Computed values

O-covered InP(110) at a coverage of 4.1 O atoms/nm², starting from the clean surface (1.47 nm^2 surface supercell) was studied in rev-vdW-DF2//r2SCAN+rVV10 (remark: a rebuilt layer, which a real surface needn't reach; r2SCAN+rVV10 missed its lab check on level shifts), where its shift of the vacuum level from the unmodified surface (against the potential deep in the slab) equals -0.01 eV.